* trigonal SrCdSbH (space group P3m1): LDA energy of formation -0.62 eV per atom
* orthorhombic SrLaAuSTe2 (space group Cmcm): BLYP (remark: doubtful: it includes the strain energy of another functional's geometry) energy of formation -1.39 eV per atom
* orthorhombic La2OS2 (space group Ibam): MACE-MPA-0 (machine-learned potential) energy of formation -2.73 eV per atom
* TiSTe (space group P-6m2): r2SCAN+D3(BJ) energy of formation -1.00 eV per atom
* AcSBr (space group P4/nmm): PET-MAD-S 1.6 (machine-learned potential) energy of formation -2.49 eV per atom
* tetragonal Ti2Pt2TlSb (space group I-42d): PBEsol energy of formation -0.63 eV per atom
* monoclinic RhPt5 (space group C2/m): r2SCAN energy of formation 0.00 eV per atom
* cubic ScAlF6 (space group Fm-3m): r2SCAN+D3(BJ) energy of formation -4.07 eV per atom
* Si3C (space group R-3m): rVV10 (remark: doubtful: it includes the strain energy of another functional's geometry) energy of formation 0.32 eV per atom
* monoclinic SrCa2PbTeSe3 (space group Pm): PBEsol energy of formation -1.56 eV per atom
* CaMg2N2O8 (space group P-3): RPA@r2SCAN energy of formation -1.38 eV per atom
* cubic Cs2RbIrO6 (space group Fm-3m): HSE06 energy of formation -0.77 eV per atom
* tetragonal Pt2CuZn (space group I4/mmm): r2SCAN energy of formation -0.42 eV per atom
* hexagonal VNi5 (space group P-62m): RPA@r2SCAN energy of formation -0.11 eV per atom
* tetragonal YVSe4 (space group I4_1/a): PBEsol energy of formation -0.91 eV per atom
* cubic Mg2Ag6B (space group Fm-3m): PET-MAD-S 1.6 (machine-learned potential) energy of formation 0.12 eV per atom